BaEu₂ZnO₅ (barium europium zinc oxide) (Pnma, no. 62) by r2SCAN+rVV10 → Eu spin moment 5.97 Bohr magnetons
Li2EuGeS4 (I-42m) by optB88-vdW → Eu spin moment 6.80 Bohr magnetons